Simulation summary

Formula	Space group	Theory	N(E) within ~0.2 eV of EF [states/eV per atom]	Mean Fermi speed [10⁵ m/s]
MgAgZnSn	F-43m, No. 216	PBE	0.462	10.45